{"formula": "YAG (yttrium aluminium garnet)", "sg": "No. 230", "case": "Ba_Y defect, with the pure elements as reservoirs", "xc": "DFT-HSE06", "remark": "a lower state may be missing; a hybrid suits this metal reservoir poorly; not checked against measurements", "defect formation energy at mid-gap [eV]": 4.73, "most stable charge state with the Fermi level at midgap [e]": -1, "formation energy E_f of the defect with charge +1 for a Fermi level at the top of the valence band [eV]": 6.25, "formation energy E_f of the defect with charge 0 for a Fermi level at the top of the valence band [eV]": 6.89, "formation energy E_f of the defect with charge -1 for a Fermi level at the top of the valence band [eV]": 7.87}
{"formula": "germanium (space group Fd-3m) substitutionally doped with magnesium to 6.8×10²⁰ atoms/cm³ (1.56 atomic percent)", "case": "periodic array of neutral dopants, at the undoped r2SCAN lattice, no spin-orbit coupling, conduction band edge taken at L", "xc": "HSE06 on r²SCAN geometries", "remark": "this method missed its lab check", "absorption-edge upshift ΔE (undoped host + jellium, same hole concentration p) [eV]": 0.837, "hole optical effective mass (undoped host, same hole concentration, jellium background) [mₑ]": 0.315, "unscreened plasma energy E_p of the host crystal with the same hole density compensated by jellium instead of dopant ions [eV]": 2.45}
{"formula": "the aqueous cleavage of the Ge-O bond of Ge(GeH3)(OH)2-OGeH3 (a cluster model of germanium's native oxide) by HCl", "case": "3 further explicit waters, etchant at 1 mol/L, its parts already together, associative path", "xc": "PBE0-D3(BJ)/SMD//B3LYP-D4", "remark": "this method missed its lab check", "ΔG_RC relative to isolated reactants (T = 25 °C) [kJ/mol]": 2.3, "relative Gibbs energy of TS1 (Ge-Cl bond forming and H transfer, 25 °C, separated reactants taken as zero) [kJ/mol]": 19.7, "Gibbs energy of the addition intermediate at 25 °C measured from the isolated reactants [kJ/mol]": 15.6, "Gibbs free energy of TS2 (Ge–O bond cleavage) relative to the separated reactants at 25 °C [kJ/mol]": 21.4, "ΔG(separated reactants → product complex) at 25 °C [kJ/mol]": 8.0}
{"formula": "TiSi2", "sg": "Cmcm", "case": "S trapped at a vacancy of Si, the lowest of the inequivalent Si sites, S next to 8 Si and 4 Ti", "xc": "PBEsol on rescaled r²SCAN geometries", "remark": "not checked against measurements; includes the vacancy's move to another kind of site", "ZPE-uncorrected E_bind(S_i–vacancy) with attraction taken as positive [eV]": 4.82, "trapping energy of interstitial sulfur at the vacancy (positive if trapping is favourable, including r2SCAN zero-point energy) [eV]": 4.85}
{"formula": "clean m-ZrO2(-111)", "case": "surface O atom (bonded to 2 Zr, and to Zr of the adsorbate; 0.1 Å above the adsorbate-free surface's top heavy atom) beside intact adsorbed Zr(NMe2)4, coverage 0.75 per nm²", "xc": "r²SCAN ΔSCF on r²SCAN+rVV10 geometries", "remark": "its lab check passed, but had no case like this; at best metastable, as a reacted form is lower", "O 1s BE (vs. E_vac of the adsorbate-free surface, one-point calibration to experiment) [eV]": 534.54, "O 1s core-level shift with respect to the substrate line [eV]": -0.61, "initial-state O 1s chemical shift referenced to the substrate signal [eV]": -0.61, "final-state contribution to the O 1s core-level shift relative to the substrate peak [eV]": 0.00}
{"formula": "initially clean, unterminated 4H-SiC(11-20) after adsorbing 14.9 nm⁻² of S", "case": "1.07 nm² cell", "xc": "r²SCAN+rVV10", "remark": "a rebuilt layer, which a real surface needn't reach; this method missed its lab check on level shifts", "vacuum potential energy step change from the unmodified surface, relative to the deep-slab potential [eV]": 0.43}
{"formula": "hydroxylated (101) surface of α-cristobalite SiO2 with 4.9 single silanol groups nm⁻²", "case": "etch step (*O)3SiF + HF(g) + NH3(g) → (*O)2SiF2 + *OH + NH3(g) (HF breaking the Si-O back bond, with NH3 as the proton's relay), 1.63 nm² cell", "xc": "ωB97M-V//r²SCAN+rVV10 with a CCSD(T) cluster correction", "remark": "r2SCAN+rVV10 missed its lab check on barriers", "intrinsic barrier from the adsorbed state [eV]": 1.10, "transition state energy with respect to the separated reactants [eV]": -0.26, "barrier for the reverse step, starting from an intermediate [eV]": 0.42}
{"formula": "the aqueous conversion of [Sr(C3H3O4)(H2O)6]⁺ (dodecahedral, singlet, ligand bound by 2 carboxyl O, protonated at carboxyl O) to [Sr(C3H3O4)(H2O)5]⁺ (pentagonal bipyramidal, singlet, ligand bound by 2 carboxyl O, protonated at carboxyl O)", "case": "balanced by liquid water; ligand, in any protonation state: malonate", "xc": "ωB97M-V/SMD//B3LYP-D4 with no outer waters", "remark": "not checked against measurements", "change in standard Gibbs free energy at 25 °C [kJ/mol]": 6.5}